Computed values

With HSE06 on r2SCAN geometries, we obtain for an In atom (bonded to 6 O; 3.66 Å from the defect) at interstitial H (charge -1; as a hydroxyl; nearest metals Ga at 2.5 Å, In at 2.7 Å, In at 2.8 Å, In at 3.0 Å and Ga at 3.0 Å) in amorphous In-Ga-Zn-O (In:Ga:Zn = 2:3:1) (remark: such values missed their lab check, which had only other elements; a learned potential made the glass; it may ionize in a larger cell; metals trap two of the electrons, and in HSE06 such forms are almost never as stable as charge +1) a quadrupole coupling C_Q of ¹¹⁵In of -166 MHz.

Calculations on an In atom (bonded to 5 O; 3.60 Å from the defect) at interstitial H (charge +1; as a hydroxyl; nearest metals In at 2.5 Å, Zn at 2.5 Å, In at 2.6 Å, In at 2.8 Å and In at 3.0 Å) in amorphous In-Ga-Zn-O (In:Ga:Zn = 4:1:1) with r²SCAN (remark: not checked against measurements; a learned potential made the glass; without the cell's charged background, about 0.2 eV higher per unit of positive charge; with the core hole its sign may differ) yield an initial-state In 1s binding-energy shift (relative to its element's mean in the defect-free film) of -0.28 eV and an initial-state In 1s binding-energy shift (relative to the same atom without the defect) of 0.15 eV.

With HSE, we obtain for interstitial O in amorphous InGaZnO4 (cooled at 3 K/ps) (at a site where it rests at charge 0 as a peroxide ion, with O bonded to Ga at 2.01 Å, In at 2.19 Å, In at 2.30 Å, and O bonded to Zn at 1.96 Å, In at 2.42 Å) (remark: a learned potential made the glass; not checked against measurements, and a related check on crystals missed; a single hole may be bound too weakly; one site in one model) a transition level below conduction band (0/-1) of 0.69 eV, a transition level below conduction band (-1/-2) of 1.10 eV, a transition level above valence band (0/-1) of 1.96 eV and a transition level above valence band (-1/-2) of 1.54 eV.

With harmonic transition-state theory on optB88-vdW//rev-vdW-DF2, we obtain for the reaction Ir(EtCp)(chd)* + H* → Ir(chd)* + EtCpH* on Ir(100) (EtCpH: 1-ethylcyclopentadiene, chd: 1,3-cyclohexadiene) (remark: the same calculation in rev-vdW-DF2 missed its lab check on barriers; an adsorbed state has a lower form, perhaps behind a barrier; only an estimate, as no saddle converged) a log10 of the forward rate constant in s⁻¹ (200 °C, per site at unit coverages) of 10.0, a log10 of the forward rate constant in s⁻¹ (300 °C, per site at unit coverages) of 10.3 and a log10 of the forward rate constant in s⁻¹ (400 °C, per site at unit coverages) of 10.5.

Calculations on a Zn atom (bonded to 5 O; to 4 O without the defect; 2.67 Å from the defect) at interstitial H (charge -1; as a hydroxyl; nearest metals Zn at 2.5 Å, In at 2.5 Å, Zn at 2.6 Å, In at 2.7 Å and Zn at 2.7 Å) in amorphous In-Zn-O with In:Zn = 1:3 with r²SCAN (remark: such values missed their lab check; a learned potential made the glass; it may ionize in a larger cell; metals trap two of the electrons, and in HSE06 such forms are almost never as stable as charge +1) yield a quadrupole coupling C_Q of ⁶⁷Zn of 26.2 MHz and a field-gradient asymmetry η of 0.35.

Calculations on a Zn atom (bonded to 4 O at 1.93 to 2.07 Å) in amorphous In-Ga-Zn-O (In:Ga:Zn = 3:1:1) (pristine, quenched model 5) with r2SCAN with semicore states (remark: such values missed their lab check; a learned potential made the glass) yield a quadrupole coupling C_Q of ⁶⁷Zn of -20.3 MHz.

Calculations on Ba_{Hf}–Ta_{Hf} in m-hafnium(IV) oxide (spin state with total moment 1 μB for defect charge -2 and 2 μB for defect charge -3) with r²SCAN (remark: the spin is unsure; the pair isn't bound at some charges; one charge would lose its carrier to a band) yield a mass-weighted displacement ΔQ between the charge states (-2/-3) of 1.73 amu^½ Å and a largest displacement of an atom between the charge states (-2/-3) of 0.09 Å.

Calculations on INT2 for Si–Ge bond cleavage in Si(GeH₃)(OH)₂-GeH₃ (SiGe cluster model) by aqueous HF₂⁻ (2 further explicit waters, etchant at 1 mol/L, associative path; at this point: with the bond broken and a new group on the center) with B3LYP-D4/C-PCM yield a Si-Ge distance (bond to the leaving group) of 4.298 Å, a Si-F distance (new bond) of 1.627 Å and an angle between the new bond and the bond to the leaving group of 101 degrees.